First-principles data

Compound  Symmetry  Method  Lowest q = 0 optical phonon frequency ν_opt (minus sign if imaginary) [cm-1]
ordered Y3Sc0.5In0.5N4  C2/m  SevenNet-0 (machine-learned potential)  87.56